With DD-PBE0 on HSE06 geometries, we obtain for a N vacancy complexed with a Mn substitutional on Ga in α-gallium mononitride (charge -1, spin 2, about C1 symmetry, nucleus: Ga with 3 N at 1.96 to 2.00 Å, 2.82 Å from the atom with the most spin) (remark: may be spin-contaminated; the isotropic part lacks core polarization) a gallium-69 contact hyperfine constant of -83.7 MHz and a Ga-69 dipolar hyperfine constant A_dip (A∥ = A_iso + 2A_dip) of -3.01 MHz.